Computed values

Compound	Symmetry	Case	Theory	Remark	Voronoi spin population of the atom [electrons]
o-HfO2	Pca21, orthorhombic	F–La complex (F_O–La_Hf), charge -1, spin 1/2, on the O site with 3 Hf at a mean 2.10 Å, about C1 symmetry, nucleus: Hf with 7 O at 2.06 to 2.22 Å, 3.36 Å from the atom with the most spin	DD-PBE0 on HSE06 geometries	this charge is never the stable one; the electron may be partly the host's own	0.018
4H-SiC	P63mc	Sc on Si's site next to vanadium (V, which isn't a vacancy) on Si's site, 4H polytype, charge -1, spin 1/2, on the quasi-cubic site of Si and the quasi-cubic site of Si, about C1 symmetry, nucleus: Si with 4 C at 1.86 to 1.89 Å, 3.07 Å from the atom with the most spin, mean of 2 alike	r²SCAN on HSE06 geometries	-	0.010